Calculated properties

## BaHg2F8 [I422]
DFT (r2SCAN) results
magnetic moment: 0.00 μB per atom

## NaCoTiSe3 [P21/m]
hybrid DFT (HSE06) results
computed E_gap: 0.79 eV

## Cs3Rh2O6 [R-3]
hybrid DFT (HSE06) results
magnitude of the largest Rh magnetic moment within atomic spheres: 0.83 μB
magnitude of the largest O magnetic moment within atomic spheres: 0.20 μB

## Hf4AlGe7 [I-4m2]
DFT (r2SCAN) results
interband part of Im ε(ω) at a photon energy of 0.5 eV: 45
interband part of Im ε(ω) at a photon energy of 0.75 eV: 37
interband part of Im ε(ω) at a photon energy of 1 eV: 39
interband part of Im ε(ω) at a photon energy of 1.25 eV: 35
interband part of Im ε(ω) at a photon energy of 1.5 eV: 31
interband part of Im ε(ω) at a photon energy of 2 eV: 29

## AuSb2Te [R-3m]
r2SCAN+rVV10 results
interband part of Im ε(ω) at a photon energy of 3 eV: 4.7
interband part of Im ε(ω) at a photon energy of 5 eV: 2.8

## BaCd(SeO3)2 [Pnma]
r2SCAN + SOC results
SOC-induced valence-band spin splitting: 0.00 meV
valence-band spin-splitting strength α_v: 0.00 eV Å
spin-orbit-induced spin splitting in the conduction band: 0.00 meV
conduction-band spin-splitting constant α: 0.00 eV Å

## Ni9IrGa2 [P4/mmm]
DFT (r2SCAN) results
number of 3d electrons per nickel atom in filled states: 8.8
DOS-weighted average of E − E_F over occupied Ni 3d states: -2.18 eV
number of 5d electrons per iridium atom in filled states: 8.1
DOS-weighted average of E − E_F over occupied Ir 5d states: -3.68 eV
number of 4s electrons per gallium atom in filled states: 1.3
DOS-weighted average of E − E_F over occupied Ga 4s states: -7.69 eV

## In2AlSb3 [I-4m2]
r2SCAN+rVV10 results
rigidity modulus: 25.2 GPa
Young's modulus E: 64.7 GPa
Poisson's ratio σ: 0.28
mass density: 5.26 g cm⁻³
K: 49.7 GPa
universal anisotropy factor A_U: 0.53

## In5Sn7 [Pmm2]
DFT (r2SCAN) results
L*: 95
a* value: 0.00
CIELAB b*: 0.00
chroma C*: 0.00

## KSnAsTe3 [P21/m]
r2SCAN+rVV10 results
electric field gradient V_zz at As: -4.90 ×10²¹ V/m²
asymmetry parameter η of the As EFG tensor: 0.10
modulus of the arsenic nuclear quadrupole coupling e²Qq/h: 36.8 MHz
highest-frequency As NQR line: 18.4 MHz

## Sc3RuCu2 [P4/mmm]
DFT (r2SCAN) results
shortest Sc–Ru distance: 2.75 Å
shortest Sc–Cu distance: 2.80 Å

## Ba4Zn2Ga3 [C2/m]
DFT (r2SCAN) results
average Bader volume of Ba: 36.4 Å3
average Bader volume of Zn: 24.1 Å3
average Bader volume of Ga: 29.5 Å3

## KGeAsSe3 [P21/m]
r2SCAN+rVV10 results
hole effective mass along b: 0.23 mₑ
hole eff. mass (9° from [101]): 1.3 mₑ
hole eff. mass (5° from [10−1]): 3.2 mₑ

## Ra2TeS [R-3m]
r2SCAN+rVV10 results
modulus of the sulfur nuclear quadrupole coupling e²Qq/h: 1.29 MHz
highest-frequency S NQR line: 0.646 MHz

## AuSn [P21/m]
DFT (r2SCAN) results
electric field gradient V_zz at Sn: -5.66 ×10²¹ V/m²
asymmetry parameter η of the Sn EFG tensor: 0.60

## Sr3Ru4Ge4 [I-43m]
DFT (r2SCAN) results
interband part of Im ε(ω) at a photon energy of 3 eV: 12
interband part of Im ε(ω) at a photon energy of 5 eV: 9.0

## Pd8Ga2As [C2/m]
DFT (r2SCAN) results
average volume per atom: 15.2 Å^3/atom

## TlRhPaS3 [Cmcm]
DFT (r2SCAN) results
number of 6s electrons per thallium atom in filled states: 1.9
DOS-weighted average of E − E_F over occupied Tl 6s states: -5.07 eV
number of 6p electrons per thallium atom in filled states: 0.9
number of 4d electrons per rhodium atom in filled states: 8.1
DOS-weighted average of E − E_F over occupied Rh 4d states: -2.49 eV
number of 6d electrons per protactinium atom in filled states: 2.9

## magnesium thioaluminate (MgAl2S4) [R-3m]
r2SCAN+rVV10 results
electron DOS effective mass: 1.5 mₑ
conduction-band effective DOS at 300 K: 4.6e+19 per cm³
energy separation to the next conduction band: 0.02 eV
effective mass of holes: 2.4 mₑ
hole density-of-states effective mass: 5.3 mₑ
effective density of states for holes at T = 300 K: 3.1e+20 per cm³

## Y3RhPtIn3Ge [P-6]
DFT (r2SCAN) results
interband part of Im ε(ω) at a photon energy of 3 eV: 14
interband part of Im ε(ω) at a photon energy of 5 eV: 8.1

## Ca2NiPd3Sb4 [P-4m2]
DFT (r2SCAN) results
C_abs/V of a small sphere in water (400–700 nm): 27 μm²/μm³
C_abs/V of a small sphere in water (700–1350 nm): 6.8 μm²/μm³

## FeIrSi [Pnma]
DFT (r2SCAN) results
number of 3d electrons per iron atom in filled states: 6.7
DOS-weighted average of E − E_F over occupied Fe 3d states: -3.09 eV
number of 5d electrons per iridium atom in filled states: 8.1
DOS-weighted average of E − E_F over occupied Ir 5d states: -3.94 eV
number of 3p electrons per silicon atom in filled states: 2.9
DOS-weighted average of E − E_F over occupied Si 3p states: -5.37 eV

## strontium fluoroberyllate (SrBeF4) [P21/c]
DFT (r2SCAN) results
46 component of the elastic stiffness tensor in Voigt notation: 7.9 GPa

## SrBeNpN3 [P21/m]
hybrid DFT (HSE06) results
computed smallest direct band-gap energy E_g,dir: 2.66 eV

## C11H14N2OS [P-1]
r2SCAN+rVV10 results
number of 2p electrons per nitrogen atom in filled states: 3.6
normalized first moment of the occupied N 2p projected density of states about the VBM: -6.10 eV
number of 3p electrons per sulfur atom in filled states: 4.4
normalized first moment of the occupied S 3p projected density of states about the VBM: -1.19 eV

## La4AgGeN [Cmcm]
DFT (r2SCAN) results
N(E_F): 0.13 per eV per atom

## Cu3Cr4Se8 [Imm2]
DFT (r2SCAN) results
shortest Cu–Se distance: 2.32 Å
shortest Cr–Se distance: 2.51 Å

## C14H18MgO6 [P21/c]
r2SCAN+rVV10 results
K_0: 14 GPa

## Li5Au6Sn [Immm]
DFT (r2SCAN) results
C_abs/V of a small sphere in water (400–700 nm): 14 μm²/μm³
C_abs/V of a small sphere in water (700–1350 nm): 2.9 μm²/μm³

## RbBa2PuI8 [P2/m]
r2SCAN+U results
computed smallest direct band-gap energy E_g,dir: 1.75 eV
computed fundamental gap including spin–orbit effects: 1.67 eV

## Rh2CuZn3 [P4/mmm]
DFT (r2SCAN) results
reflectance at a wavelength of 450 nm: 56 %
reflectance at a wavelength of 550 nm: 59 %
reflectance at a wavelength of 633 nm: 59 %
reflectance at a wavelength of 650 nm: 59 %

## Cr3N [C2221]
DFT (r2SCAN) results
maximum integrated spin magnetization within an atomic sphere: 2.34 μB
energy by which the best altermagnetic configuration is favored over the best non-altermagnetic one: -156 meV per magnetic atom